Computed values

* the reaction TiNF2* + H* → TiNF* + HF* on N/Ti-terminated TiN(100): rev-vdW-DF2 (remark: freeing the products takes more than this barrier; a reactant or product has no intact minimum) transition-state Ti–F bond length for the bond being broken 3.23 Å, TS F···H distance (bond formation) 0.99 Å, magnitude of the imaginary vibrational wavenumber at the saddle point, slab kept rigid 76 cm⁻¹, transition-state net Bader charge of the adsorbate -0.63 e, zero-point energy correction to the forward activation energy 0.07 eV
* elementary step Al(C2H5)2* + TiF4* → Al(C2H5)2F* + TiF3* on the Al-terminated (110) surface of γ-TiAl: rev-vdW-DF2 (remark: a reactant or product has no intact minimum) transition-state Ti–F bond length for the bond being broken 2.71 Å, TS Al···F distance (bond formation) 2.08 Å, magnitude of the imaginary vibrational wavenumber at the saddle point, slab kept rigid 115 cm⁻¹, transition-state net Bader charge of the adsorbate -2.32 e
* H* + TiF2* → HF* + TiF* on Al-terminated Al3Ti(110): rev-vdW-DF2 (remark: the saddle is only one stage's, and another may be higher; DFT didn't follow the whole path) transition-state Ti–F bond length for the bond being broken 2.10 Å, TS F···H distance (bond formation) 1.11 Å, magnitude of the imaginary vibrational wavenumber at the saddle point, slab kept rigid 586 cm⁻¹, transition-state net Bader charge of the adsorbate 0.19 e, zero-point energy correction to the forward activation energy -0.06 eV